DFT results

PBEsol run on yttrium palladium telluride Y₅PdTe₄ (I4/m, no. 87) finished: C33 = 156.7 GPa, C44 = 18.26 GPa, ν (Hill average) = 0.295, longitudinal wave speed cL in a polycrystal = 4.077 km/s, S-wave velocity of the polycrystalline material = 2.197 km/s, θD from elastic constants = 242.3 K
HSEsol run on ScAlN2 (P4/nmm), (001) surface, 8.4 Å film finished: calculated energy gap = 1.8 eV
HISS run on Cd1 Pb2 Se1 Te2 (P3m1, no. 156), (112̄0) face, 8.7 Å film finished: calculated minimum direct band gap = 1.992 eV
r2SCAN run on As2S2Se, sheet finished: electron affinity = 3.5 eV
r2SCAN run on tantalum niobium molybdenum phosphide TaNbMoP₃ (Cm, no. 8), neutral Ta antisite on the Mo site (Ta_Mo), 36-atom cell finished: density of states N(E) averaged over approximately EF ± 0.4 eV = 0.338 states/eV per atom
r2SCAN run on Y-Rh-Au compound YRhAu₂ (I4/mmm, no. 139), neutral Au antisite on the Rh site (Au_Rh), 36-atom cell finished: density of states N(E) averaged over approximately EF ± 0.4 eV = 0.285 states/eV per atom
PBEsol run on Y-Pd-Zn-Al compound Y₄PdZn₂Al, film with its surfaces parallel to the (101̄0) planes, about 7 Å thick ({211} on the underlying cubic axes), with Ga for the outermost Al finished: ⟨dNN⟩ = 2.907 Å, geometric thickness (center to center of the outermost atoms) = 5.861 Å, shortest interatomic distance between a substituted site and the remainder of the film = 2.917 Å
HISS run on Nb-Ru-Ni-Al compound NbRu₅NiAl₅ (I4̄m2, no. 119), neutral Al vacancy (V_Al) (site 2 of 3), 24-atom cell finished: density of states N(E) averaged over approximately EF ± 0.4 eV = 0.332 states/eV per atom